DFT results

- hydrogen-terminated silicon (110) surface (one H per topmost atom) after replacing 9.6 hydrogen atoms per square nanometer with fluorine, recoil ejection of SiF from the surface, SiF recoiling as a unit along the outward normal, bound to the surface by 3 Si–Si bonds, its Si initially 1.34 Å below the uppermost atom, 1.25 nm² supercell at 0 K: HSE06 on r2SCAN geometries (remark: the same calculation in r2SCAN missed its lab check on differences between elements' cohesive energies) energy to remove a neutral SiF fragment to infinity without any relaxation 6.35 eV
- initially bare monoclinic HfO2(-111), then modified (O replaced by 2 Br: 3.1 per nm²), recoil ejection of Hf from the surface, kick along the outward normal to the Hf atom, which has 5 Hf-O and 2 Hf-Br bonds to the surface and lies 2.43 Å below the highest atom, 1.31 nm² cell at 0 K: RPBE on r2SCAN geometries (remark: not checked against measurements) ΔE for removal of neutral Hf to infinity (all atoms frozen) 20.78 eV
- (110) surface of aluminum, initially bare, with 6.7 chlorine atoms added per square nanometer, recoil ejection of Cl from the surface, outermost Cl coordinated to 1 Al of the surface, kicked straight out along the normal, lateral cell area 0.90 nm², 0 K: r2SCAN meta-GGA (remark: this method missed its lab check on differences between elements' cohesive energies) ΔE for removal of neutral Cl to infinity (all atoms frozen) 3.71 eV
- reconstructed OH-terminated amorphous InGaZnO4 after addition of HF at 6.9 per nm², recoil ejection of GaF2 from the surface, COM kick to GaF2 along the outward normal, 2 Ga-O bonds to slab, group's Ga at depth 1.08 Å from topmost atom, A_cell = 1.16 nm², T = 0 K: r2SCAN meta-GGA (remark: not checked against measurements; a learned potential made the glass) energy to remove a neutral GaF2 fragment to infinity without any relaxation 6.97 eV
- initially bare W(110), then modified (added H: 1.2 per nm²), recoil ejection of H from the surface, kick along the outward normal to the H atom, which has 3 H-W bonds to the surface and is outermost, 0.85 nm² cell at 0 K: RPBE on r2SCAN geometries (remark: the same calculation in r2SCAN missed its lab check on differences between elements' cohesive energies) ΔE for removal of neutral H to infinity (all atoms frozen) 2.88 eV
- bare TiN(100) modified by 2:1 O-for-N replacement (1.4/nm²), recoil ejection of TiO2 from the surface, outward normal recoil on the TiO2 moiety as a whole, bridging ligands shared with neighbours included, surface coordination 4 Ti-N/4 O-Ti, Ti 1.65 Å down from the highest atom, 0.71 nm² surface cell, 0 K: PBEsol on r2SCAN geometries (remark: not checked against measurements) energy to remove a neutral TiO2 fragment to infinity without any relaxation 11.71 eV
- Si0.5Ge0.5(100)-(2×1), with one H on each dimer atom, then modified (added HF: 3.3 per nm²), recoil ejection of F from the surface, kick along the outward normal to the F atom, which has 1 F-Si bond to the surface and is outermost, 1.22 nm² cell at 0 K: r2SCAN meta-GGA (remark: not checked against measurements) ΔE for removal of neutral F to infinity (all atoms frozen) 6.70 eV